cubic LaSe(100)/monoclinic Bi2Se3O10(110) Schottky contact by r2SCAN+rVV10 with HSE06 band edges (remark: this method failed a lab check: a barrier's change between two metals on one substrate) → hole barrier 4.14 eV
Be3Sb/amorphous Al2O3 by r2SCAN with HSE06 band edges (remark: a learned potential made the glass; doubtful) → hole barrier 4.759 eV
crystalline HfC/amorphous ZrO2, interfacial oxygen 2 nm⁻² by r2SCAN with HSE06 band edges (remark: a learned potential made the glass; doubtful) → hole barrier 2.567 eV
TiSi3/amorphous ZrO2 by r2SCAN with HSE06 band edges (remark: a learned potential made the glass; doubtful) → hole barrier 3.884 eV